Simulation summary

rev-vdW-DF2 gives Ta(HI)(NH)I* on the N-terminated ε-TaN(101̄1) surface an intra-adsorbate Ta–N bond length of 2.01 Å and an intra-adsorbate N–H bond length of 1.03 Å. rev-vdW-DF2 gives surface-bound Ta(CH₃NCH₂) on aluminum-terminated Al₃Ta(110) an intra-adsorbate Ta–N bond length of 2.17 Å and a d_max(C-N) within the adsorbate of 1.47 Å.